Simulation summary

DD-RSH-CAM predicts that interstitial Cr (Cr_i) in γ-InSe has a nearest-neighbour Cr–Se distance, charge state +2 of 2.68 Å and a nearest-neighbour Cr–Se distance, charge state +1 of 2.76 Å.